Computed values

## Sb2SeTe2, sheet, +4.8% biaxial strain in its plane
PW91 results
calculated band gap: 0.2 eV